Calculated properties

According to DFT (r2SCAN), TiGeSi (Cmcm) (substrate: diamond(001)) has a misfit strain for the best simple match to diamond(001) of 1.3 % and a smallest supercell area lattice-matched to diamond(001) within 2% of 13 Å².